- ordered Ga₀.₆Al₀.₄As [I4̄m2], +3% strain applied along the [100] axis: TPSS hole eff. mass (directional harmonic avg.) 0.138 mₑ, strain energy per atom 6.589 meV per atom, uniaxial stress σ (positive in tension) 2.996 GPa
- Ba₃SnS₄ [Pmm2]: GAM (remark: doubtful) hole eff. mass (directional harmonic avg.) 0.685 mₑ
- Mn2GeCl6 [P-31m]: rev-vdW-DF2 (remark: doubtful) hole eff. mass (directional harmonic avg.) 1.561 mₑ
- Cs2PdHg2Cl8 [C2/m]: WC hole eff. mass (directional harmonic avg.) 1.967 mₑ
- HgMg₃S₃Te [P3m1]: TASK hole eff. mass (directional harmonic avg.) 0.549 mₑ
- Au₂CdSiS₂Se₂ [C2]: DFT-LDA hole eff. mass (directional harmonic avg.) 0.604 mₑ
- GaBN₂ [P3m1], +2% biaxial strain in (0001), no Poisson relaxation: WC hole eff. mass (directional harmonic avg.) 0.674 mₑ
- Cs₂LiNF₆ [Fm3̄m], P = 3 GPa: GLLB-SC (remark: doubtful) hole eff. mass (directional harmonic avg.) 6.413 mₑ
- ZrPtS₄ [P1̄]: TASK hole eff. mass (directional harmonic avg.) 0.911 mₑ
- HfSn₃O₈ [P2], P = 12 GPa: DFT (r2SCAN) (remark: doubtful) hole eff. mass (directional harmonic avg.) 2.320 mₑ
- tetragonal scheelite BiVO₄, +1.6% biaxial strain in (001), no Poisson relaxation: r2SCAN+SOC hole eff. mass (directional harmonic avg.) 1.180 mₑ, strain energy per atom 6.485 meV per atom, average in-plane stress (σ_xx + σ_yy)/2 (tensile > 0) 4.897 GPa
- CIP [Pmmn]: DFT-LDA hole eff. mass (directional harmonic avg.) 1.814 mₑ